formula  space group  theory  remark  atomic volume [Å³ per atom]
VMn2  I4/mmm  DFT (r2SCAN)  -  11.3
calcium niobium oxide (Ca2NbO3)  C2/m, No. 12  DFT (r2SCAN)  doubtful: the cells may be in different spin or electronic states, so their differences needn't come from the stated change  12.4
Cd2MgSe3  Immm  hybrid DFT (HSE06)  -  22.2
Mn4NiC2As  P-6m2, No. 187  DFT (PBEsol)  -  10.4